First-principles data

Ba6Bi3As (P21/c) by r²SCAN+rVV10 -> DOS effective mass md* of the conduction band 0.19 m_0, effective conduction band density of states (300 K) 2.1e+18 cm⁻³, spacing of the two lowest CBs 0.63 eV, hole effective mass mh* 3.2 m_0, valence band DOS mass 5.3 m_0, effective density of states at the valence band edge at room temperature 3e+20 cm⁻³